First-principles data

| Formula | Case | Functional | Remark | lg(D / cm² s⁻¹) at 100 °C, Fermi level at EC, with trapping at charge 0 | lg(D / cm² s⁻¹) at 200 °C, Fermi level at EC, with trapping at charge 0 | lg(D / cm² s⁻¹) at 300 °C, Fermi level at EC, with trapping at charge 0 | lg(D / cm² s⁻¹) at 400 °C, Fermi level at EC, with trapping at charge 0 |
|---|---|---|---|---|---|---|---|
| O vacancy in a-InGaZnO4 (quench rate 270 K/ps) | simulation cell of 168 atoms, sample ID 3 | DD-PBE0 + transition-state theory with r2SCAN prefactors | a learned potential made the glass; not checked against measurements; corrected for the glass's own relaxation | -33.8 | -26.7 | -22.1 | -18.9 |